First-principles data

We ran SCAN+rVV10 on Ti2CO in I41/amd and found that its average DOS within approximately ±0.2 eV of the Fermi level is 0.369 states/eV per atom. We ran DFT-PBEsol on substitutional Ag on the Zn site (site 1 of 3) in CaZn11 in I41/amd (1/22 substitution) and found that its average DOS within approximately ±0.4 eV of the Fermi level is 0.205 states/eV per atom.